| Crystal | Symmetry | Functional | Remark | Magnetization M [μB/atom] |
|---|---|---|---|---|
| CuCd2GaTe4 | I-42m, No. 121 | r2SCAN+rVV10 | - | 0.0 |
| AgMg15Hf8O32 | Cm, No. 8 | r2SCAN | the magnetic order is undecided | 0.0 |
| PdSbSe | P213 | r2SCAN+rVV10 | - | 0.0 |
| Ca6N3HI2 | P-3m1, No. 164 | HSE06 | - | 0.0 |
| MnFe2Ga3 | Cmmm, No. 65 | r2SCAN | - | 0.0 |
| Yb2InGe2 | P4/mbm, No. 127 | r2SCAN+rVV10 | - | 0.0 |
| Sn7GeO16 | C2, No. 5 | r2SCANh | - | 0.0 |
| MnCo | Pm-3m, No. 221 | r2SCAN+rVV10 | - | 2.0 |
| HfWO4 | Cmmm, No. 65 | r2SCAN+rVV10 | the magnetic order is undecided | 0.3 |
| Ti2Mo2C3 | C2/m, No. 12 | r2SCAN | - | 0.0 |
| celestine (SrSO4) | Pnma | r2SCAN | - | 0.0 |
| Sc2ZrN3 | I4/mmm, No. 139 | r2SCAN | - | 0.0 |
| Sc4Mg3Zn | P4/mmm, No. 123 | r2SCAN | the magnetic order is undecided | 0.0 |
| ScZr2Sb | I-4, No. 82 | r2SCAN+rVV10 | the magnetic order is undecided | 0.1 |
| MgAg2Cd2 | C2/m | r2SCAN | - | 0.0 |
| Cs4Au3 | I-43d | r2SCAN | - | 0.0 |
| In2Ga4O9 | C2/m, No. 12 | PBEsol | - | 0.0 |
| Tm4RuCd3 | P4/mmm, No. 123 | r2SCAN | 4f moments left out | 0.0 |
| magnesium gallate | P21/c, No. 14 | r2SCAN | - | 0.0 |
| LaScTa2(PO4)4(SO4)2 | P1, No. 1 | HSE06 | - | 0.0 |
| Fe17Ni12 | I-43m, No. 217 | r2SCAN | - | 2.0 |
| Sc4In3Al | P4/mmm, No. 123 | r2SCAN | the magnetic order is undecided | 0.0 |
| SrBiSe2F | P4/nmm, No. 129 | HSE06+D3 | - | 0.0 |
| Nb5Cu | P4/mmm | PBEsol | - | 0.0 |
| Sn5Te6 | C2/m, No. 12 | HSE06 | - | 0.0 |
| BaLaPd2Sb2 | P-3m1, No. 164 | r2SCAN | - | 0.0 |
| HfTaPd6 | P63/mmc, No. 194 | r2SCAN | - | 0.0 |
| CuTi6N4 | Cmcm, No. 63 | r2SCAN | - | 0.0 |
| BiInS3 | Cmc21, No. 36 | r2SCAN+rVV10 | - | 0.0 |
| Bi3Ta12O32(AsO4) | Cm, No. 8 | r2SCANh | - | 0.0 |
| GeMo7S16 | Cm, No. 8 | r2SCAN+D4 | - | 0.0 |
| CaMn3Al9 | C2/m, No. 12 | r2SCAN | - | 0.0 |